Formula & Theory & Average volume per atom [Å3/atom] \\
\hline
hexagonal perovskite CsMgCl3 & revTPSS & 29.3 \\